First-principles data

gallium aluminum fluoride GaAl2F9 (#164) by PET-MAD-S 1.6 (machine-learned potential) (remark: without LO-TO splitting) => highest phonon wavenumber at q = 0 (without LO–TO splitting) 764 cm-1
Ag6ZnAl intermetallic (#123), constrained to the Ag6ZnIn lattice by PBE => calculated Eg 0.00 eV
SbB3N4 (#44) by GFN1-xTB (tight binding) => atomic volume 13.4 Å^3/atom
yttrium indium nitride YIn3N4 (#65) by PET-MAD-S 1.6 (machine-learned potential) => atomic volume 13.1 Å^3/atom
Cd4SSeTe2 (P3m1) by PBEsol (remark: doubtful: the gap is so narrow that the bands may be crossed or inverted) => calculated Eg 0.07 eV
Rh3Si2 (P-3m1), +2% biaxial strain in the (0001) plane by PBEsol => atomic volume 13.9 Å^3/atom
cadmium mercury zinc telluride CdHgZnTe3 (#44) by PET-OMat-S (machine-learned potential) => minimum optical phonon frequency ω_min at the Γ point (imaginary modes negative) 26.51 cm-1
NiCu5 intermetallic (#12), (001)-plane biaxial strain: -2% by r2SCAN => calculated Eg 0.00 eV
YZr4Ni5Sn5 intermetallic (#160) by PBE => atomic volume 19.9 Å^3/atom
GeSiO4 (P321), -2.4% biaxial strain in the (0001) plane by r2SCAN => out-of-plane strain ε⊥ for the (0001) orientation 0.751 %
BiSbSe3 (#12) by PBE+D3(BJ) => atomic volume 27.3 Å^3/atom
gallium arsenide GaAs (#194) by revPBE+D3(BJ) => B0 82 GPa; vs observed: GaAs (F-43m): bulk modulus = 75.5 GPa (300 K, adiabatic)